We ran DFT-PBE on titanium monofluoride (TiF) (space group No. 216) (at 10 GPa) (remark: doubtful: it includes the strain energy of another functional's geometry) and found that its enthalpy relative to the P42/mmc structure is 272.7 meV/atom.